First-principles data

Y4RuPd3 (space group P4/mmm) / r2SCAN / ε″ (interband, 3 eV): 6.9 / ε″ (interband, 5 eV): 8.5
SrPtSn3 (space group I4mm) / r2SCAN / mean imaginary part of the interband dielectric function from 800 to 2500 nm: 32
Sc3Ru4Ga (space group P4/mmm) / r2SCAN / elastic constant C11: 260 GPa / elastic constant C12: 123 GPa / elastic constant C13: 104 GPa / elastic constant C33: 286 GPa / elastic constant C44: 59.5 GPa / elastic constant C66: 69.4 GPa
Na3NiSc2O6 (space group C2/m) / HSE06 / theoretical minimum direct band gap: 2.17 eV
Sc2TiO5 (space group Cmc21) / r2SCAN / linear pressure coefficient of E_g: 12.0 meV/GPa / theoretical dE_g/d ln V: -2.07 eV / theoretical volume deformation potential of the minimum direct band gap: -2.05 eV / bulk modulus (K): 173 GPa
SrLa (space group P4/nmm) / r2SCAN / average QTAIM charge of Sr: 0.55 e / average QTAIM charge of La: -0.53 e
ScZr2NbO (space group P4/mmm) / r2SCAN / orbital-resolved DOS at E_F for Sc 3d (eV⁻¹ per Sc atom): 0.37 / orbital-resolved DOS at E_F for Zr 4d (eV⁻¹ per Zr atom): 0.60 / orbital-resolved DOS at E_F for Nb 4d (eV⁻¹ per Nb atom): 1.00 / orbital-resolved DOS at E_F for O 2p (eV⁻¹ per O atom): 0.016
Rb3NiO3 (space group Cmcm) / r2SCAN+U (remark: Some of its fitted couplings may be false, so none of these values can be relied on) / average on-site plus induced spin moment μ_s per Ni: 3 Bohr magnetons
Ti2Pd8Zn (space group C2/m) / r2SCAN / atomic volume: 15 A^3/atom
Ba2Pa2O7 (space group Imma) / HSE06 / theoretical electronic band gap: 4.8 eV
CuMnBr6 (space group P-1) / HSE06 / theoretical minimum direct band gap: 0.37 eV
Na2Mn2(C2O4)(SO3)2·2H2O (space group C2/c) / r2SCAN+U+rVV10 / maximum integrated spin magnetization within an atomic sphere: 4.25 Bohr magnetons / energy difference E_non-AM − E_AM between the most stable non-altermagnetic and altermagnetic orders: -0.6 meV per magnetic atom
CsReF8 (space group P4/nmm) / HSE06 / theoretical minimum direct band gap: 3.71 eV / theoretical E_gap with SO coupling: 3.69 eV / theoretical E_g^dir (with SOC): 3.70 eV
LaZn2In2 (space group I4/mmm) / r2SCAN / n(In 5s) per atom summed over filled states: 1.2 / occupied In 5s band centre relative to E_F: -5.77 eV / n(In 5p) per atom summed over filled states: 2.6 / occupied In 5p band centre relative to E_F: -2.94 eV
Y2Ni4SbAs3 (space group P-4m2) / HSE06 / theoretical electronic band gap: 0.0 eV
SrMg4Al (space group Pmma) / r2SCAN / colour parameter L*: 89 / a* coordinate in CIELAB color space: -1 / CIELAB b*: -2 / C*_ab: 2
Ti4GaAl (space group C2/m) / r2SCAN / mean imaginary part of the interband dielectric function from 800 to 2500 nm: 38
CuSc2SbO6 (space group R3) / r2SCAN shifted to the HSE06 gap / n_o(589 nm): 2.14 / refractive index n_c at 589 nm: 2.07
Cs3NaW2O8 (space group P-3m1) / r2SCAN / conduction-band effective mass parallel to the ab plane: 7.4 m_e / electron effective mass along c: 3.5 m_e
HfZr4O (space group C2/c) / r2SCAN / N(E_F): 0.49 per eV per atom
MnW2Se2S4 (space group Pc) / r2SCAN+rVV10 shifted to the HSE06 gap / theoretical excess of the optical onset over the energy gap: 0.87 eV / photon energy hν at the 10 per micron onset of direct absorption: 2.08 eV / direct-transition absorption coefficient α(589 nm): 12 per μm / photovoltaic efficiency limit of a 0.5 μm film from direct optical transitions: 6.9 %
La6Co3Te (space group P21/m) / r2SCAN / n(La 5d) per atom summed over filled states: 2.3 / occupied La 5d band centre relative to E_F: -1.71 eV / n(La 4f) per atom summed over filled states: 0.2 / occupied La 4f band centre relative to E_F: -1.46 eV / n(Co 3d) per atom summed over filled states: 8.0 / occupied Co 3d band centre relative to E_F: -1.56 eV
half-Heusler HfIrAs (space group F-43m) / r2SCAN / colour parameter L*: 71 / a* coordinate in CIELAB color space: 0.00 / CIELAB b*: -3 / C*_ab: 3
MnFeO(BO3) (space group Pnma) / r2SCAN+U / modulus of rigidity: 58.7 GPa / Young's modulus E: 156 GPa / Poisson's ratio ν: 0.33 / mass density: 4.32 g/cm3 / bulk modulus (K): 150 GPa / universal anisotropy: 0.53